Simulation summary

Q: What does PBEsol+DMFT at 600 K with a fixed double counting, paramagnetic give for Pd6S (P-31c)?
A: The DMFT gap in the paramagnetic phase is 0.0 eV, the effective mass enhancement from dynamical mean-field theory is 1.08, the γ_DMFT per f.u. is 8.9 mJ/(mol K²), the maximum DMFT instantaneous local moment √⟨m_z²⟩ is 0.71 μ_B and the largest long-lived local moment along one axis in paramagnetic DMFT is 0.03 μ_B.

Q: What does r2SCAN+DMFT at 600 K with a fixed double counting, paramagnetic give for LaTh2Mn3C6 (Amm2) (double counting: fixed, bands: r2scan, kelvin: 600)?
A: The DMFT gap in the paramagnetic phase is 0.0 eV, the largest long-lived local moment along one axis in paramagnetic DMFT is 1.31 μ_B and the maximum DMFT instantaneous local moment √⟨m_z²⟩ is 2.29 μ_B.

Q: What does PBEsol+DMFT at 600 K with a fixed double counting, paramagnetic give for La2YFe4Rh2Si6 (I4/mmm) (double counting: fixed, bands: pbesol, kelvin: 600)?
A: The DMFT gap in the paramagnetic phase is 0.0 eV, the effective mass enhancement from dynamical mean-field theory is 1.70, the γ_DMFT per f.u. is 51.0 mJ/(mol K²), the largest long-lived local moment along one axis in paramagnetic DMFT is 0.70 μ_B and the maximum DMFT instantaneous local moment √⟨m_z²⟩ is 1.90 μ_B.

Q: What does r2SCAN+DMFT at 600 K with a fixed double counting, paramagnetic give for VRu3Si2 (P4/nmm) (double counting: fixed, bands: r2scan, kelvin: 600)?
A: The DMFT gap in the paramagnetic phase is 0.0 eV, the largest long-lived local moment along one axis in paramagnetic DMFT is 0.72 μ_B and the maximum DMFT instantaneous local moment √⟨m_z²⟩ is 1.90 μ_B.

Q: What does r2SCAN+DMFT at 600 K with a fixed double counting, paramagnetic give for Co3Rh5 (R-3m) (double counting: fixed, bands: r2scan, kelvin: 600)?
A: The DMFT gap in the paramagnetic phase is 0.0 eV, the largest long-lived local moment along one axis in paramagnetic DMFT is 0.73 μ_B and the maximum DMFT instantaneous local moment √⟨m_z²⟩ is 1.63 μ_B.

Task: estimate the PBEsol+DMFT at 600 K with a fixed double counting, paramagnetic result for Ti6Mn9Ga2Si (P6_322) (double counting: fixed, bands: pbesol, kelvin: 600).
Answer: DMFT gap in the paramagnetic phase 0.0 eV, effective mass enhancement from dynamical mean-field theory 1.45, γ_DMFT per f.u. 51.4 mJ/(mol K²), largest long-lived local moment along one axis in paramagnetic DMFT 0.47 μ_B and maximum DMFT instantaneous local moment √⟨m_z²⟩ 2.02 μ_B

Q: What does PBEsol+DMFT at 600 K, paramagnetic give for Bi8Ni12O37 (P23) (double counting: following, bands: pbesol, kelvin: 600)?
A: The DMFT gap in the paramagnetic phase is 0.0 eV, the effective mass enhancement from dynamical mean-field theory is 1.06, the γ_DMFT per f.u. is 91.6 mJ/(mol K²), the largest long-lived local moment along one axis in paramagnetic DMFT is 0.04 μ_B and the maximum DMFT instantaneous local moment √⟨m_z²⟩ is 1.21 μ_B.

Task: estimate the r2SCAN+DMFT at 600 K with a fixed double counting, paramagnetic result for Mo12Fe12C5 (F-43m) (double counting: fixed, bands: r2scan, kelvin: 600).
Answer: DMFT gap in the paramagnetic phase 0.0 eV, largest long-lived local moment along one axis in paramagnetic DMFT 0.84 μ_B and maximum DMFT instantaneous local moment √⟨m_z²⟩ 2.03 μ_B

Q: What does r2SCAN+DMFT at 600 K with a fixed double counting, paramagnetic give for FeRh3Bi12 (R-3) (double counting: fixed, bands: r2scan, kelvin: 600)?
A: The DMFT gap in the paramagnetic phase is 0.0 eV, the largest long-lived local moment along one axis in paramagnetic DMFT is 1.03 μ_B and the maximum DMFT instantaneous local moment √⟨m_z²⟩ is 1.87 μ_B.

Task: estimate the PBEsol+DMFT at 600 K with J = 0.68 eV and a fixed double counting, paramagnetic result for MnFe3B3 (Pnma) (j: 0.68, double counting: fixed, bands: pbesol, kelvin: 600).
Answer: DMFT gap in the paramagnetic phase 0.0 eV, largest long-lived local moment along one axis in paramagnetic DMFT 1.66 μ_B and maximum DMFT instantaneous local moment √⟨m_z²⟩ 2.44 μ_B

Q: What does PBEsol+DMFT at 600 K with a fixed double counting, paramagnetic give for Sc2Cr3Ge4 (Pnma) (double counting: fixed, bands: pbesol, kelvin: 600)?
A: The DMFT gap in the paramagnetic phase is 0.0 eV, the effective mass enhancement from dynamical mean-field theory is 3.10, the γ_DMFT per f.u. is 34.5 mJ/(mol K²), the largest long-lived local moment along one axis in paramagnetic DMFT is 1.81 μ_B and the maximum DMFT instantaneous local moment √⟨m_z²⟩ is 2.74 μ_B.

Task: estimate the r2SCAN+DMFT at 600 K with a fixed double counting, paramagnetic result for Co3Se4 (tricobalt tetraselenide) (P-31m) (double counting: fixed, bands: r2scan, kelvin: 600).
Answer: DMFT gap in the paramagnetic phase 0.0 eV

Q: What does r2SCAN+DMFT at 600 K with a fixed double counting, paramagnetic give for Co7Al (Im-3m) (double counting: fixed, bands: r2scan, kelvin: 600)?
A: The DMFT gap in the paramagnetic phase is 0.0 eV, the largest long-lived local moment along one axis in paramagnetic DMFT is 0.97 μ_B and the maximum DMFT instantaneous local moment √⟨m_z²⟩ is 1.64 μ_B.

Q: What does PBEsol+DMFT at 600 K with a fixed double counting, paramagnetic give for HfMoFe4Ga2 (P4/mmm) (double counting: fixed, bands: pbesol, kelvin: 600)?
A: The DMFT gap in the paramagnetic phase is 0.0 eV, the largest long-lived local moment along one axis in paramagnetic DMFT is 0.28 μ_B and the maximum DMFT instantaneous local moment √⟨m_z²⟩ is 1.78 μ_B.

Task: estimate the PBEsol+DMFT at 600 K with a fixed double counting, paramagnetic result for Cr3Pt (Pm-3n) (double counting: fixed, bands: pbesol, kelvin: 600).
Answer: DMFT gap in the paramagnetic phase 0.0 eV, effective mass enhancement from dynamical mean-field theory 2.99, γ_DMFT per f.u. 47.6 mJ/(mol K²), long-time μ_loc (DMFT) 1.57 μ_B and instantaneous local moment (DFT+DMFT) 2.6 μ_B

Task: estimate the r2SCAN+DMFT at 600 K, paramagnetic result for VMo2N4 (Pnnm) (double counting: following, bands: r2scan, kelvin: 600).
Answer: DMFT gap in the paramagnetic phase 0.0 eV and maximum DMFT instantaneous local moment √⟨m_z²⟩ 1.66 μ_B

Q: What does r2SCAN+DMFT at 600 K with a fixed double counting, paramagnetic give for ZrMnOs (Imma)?
A: The DMFT gap in the paramagnetic phase is 0.0 eV, the maximum DMFT instantaneous local moment √⟨m_z²⟩ is 2.44 μ_B and the largest long-lived local moment along one axis in paramagnetic DMFT is 1.44 μ_B.

Q: What does PBEsol+DMFT at 600 K, paramagnetic give for Sr3V4O12 (Im-3m) (double counting: following, bands: pbesol, kelvin: 600)?
A: The DMFT gap in the paramagnetic phase is 0.0 eV, the effective mass enhancement from dynamical mean-field theory is 1.31, the γ_DMFT per f.u. is 16.6 mJ/(mol K²), the largest long-lived local moment along one axis in paramagnetic DMFT is 0.15 μ_B and the maximum DMFT instantaneous local moment √⟨m_z²⟩ is 1.50 μ_B.

Q: What does PBEsol+DMFT at 600 K with a fixed double counting, paramagnetic give for Mn3FeBe2B4 (Amm2) (double counting: fixed, bands: pbesol, kelvin: 600)?
A: The DMFT gap in the paramagnetic phase is 0.0 eV, the effective mass enhancement from dynamical mean-field theory is 1.59, the γ_DMFT per f.u. is 21.8 mJ/(mol K²), the largest long-lived local moment along one axis in paramagnetic DMFT is 0.53 μ_B and the maximum DMFT instantaneous local moment √⟨m_z²⟩ is 1.80 μ_B.

Task: estimate the PBEsol+DMFT at 600 K with a fixed double counting, paramagnetic result for Nb2MnB2 (P4/mbm).
Answer: DMFT gap in the paramagnetic phase 0.0 eV, effective mass enhancement from dynamical mean-field theory 1.75, γ_DMFT per f.u. 19.2 mJ/(mol K²), maximum DMFT instantaneous local moment √⟨m_z²⟩ 2.10 μ_B and largest long-lived local moment along one axis in paramagnetic DMFT 0.91 μ_B

Q: What does r2SCAN+DMFT at 600 K with a fixed double counting, paramagnetic give for YMnCoSi2 (I-4m2) (double counting: fixed, kelvin: 600)?
A: The DMFT gap in the paramagnetic phase is 0.0 eV and the maximum DMFT instantaneous local moment √⟨m_z²⟩ is 2.61 μ_B.

Q: What does r2SCAN+DMFT at 600 K with a fixed double counting, paramagnetic give for Ca3Fe4Sn13 (Pm-3n) (double counting: fixed, bands: r2scan, kelvin: 600)?
A: The DMFT gap in the paramagnetic phase is 0.0 eV, the largest long-lived local moment along one axis in paramagnetic DMFT is 1.05 μ_B and the maximum DMFT instantaneous local moment √⟨m_z²⟩ is 1.97 μ_B.

Q: What does PBEsol+DMFT at 600 K with a fixed double counting, paramagnetic give for Ti6Mn23 (Fm-3m) (double counting: fixed, bands: pbesol, kelvin: 600)?
A: The DMFT gap in the paramagnetic phase is 0.0 eV, the largest long-lived local moment along one axis in paramagnetic DMFT is 2.60 μ_B and the maximum DMFT instantaneous local moment √⟨m_z²⟩ is 3.11 μ_B.

Task: estimate the r2SCAN+DMFT at 600 K with a fixed double counting, paramagnetic result for Mo2Mn3Si (P63/mmc) (double counting: fixed, bands: r2scan, kelvin: 600).
Answer: DMFT gap in the paramagnetic phase 0.0 eV, long-time μ_loc (DMFT) 0.98 μ_B and instantaneous local moment (DFT+DMFT) 2.15 μ_B